Calculated properties

With ωB97X-D3(BJ), we obtain for the product complex of the gas-phase protolysis Ni(CH2CHCH2)Cp + HBr → NiCpBr + CH3CHCH2 (singlet spin state) a distance between the Ni and C atoms whose bond is broken in the reaction of 2.03 Å, a Mayer bond order of the Ni–C bond broken in the reaction of 1.19, a distance between the H and Br atoms whose bond is broken in the reaction of 4.65 Å, a Mayer bond order of the H–Br bond broken in the reaction of 0.00, a separation of the nickel and bromine atoms between which the reaction forms a bond of 2.31 Å and a nickel-bromine bond order from Mayer analysis for the bond that the reaction forms of 0.86. With ωB97X-D3(BJ), we obtain for the gas-phase ligand exchange Ni(CH2CHCH2)2 + SiH3N(CH3)2 → Ni(CH2CHCH2)(N(CH3)2) + SiH3CH2CHCH2 a length of the first reactant's nickel–carbon bond undergoing reaction of 1.97 Å, a Mayer bond order (MBO) of the reactive Ni–C bond in the first reactant of 1.75, a Hirshfeld charge q_Ni in reactant 1 of 0.10 e, a Si–N bond length (reacting bond, second reactant) of 1.72 Å, a Mayer bond order of the second reactant's reacting silicon–nitrogen bond of 1.11 and a q_Hirshfeld(Si) in reactant 2 of 0.34 e.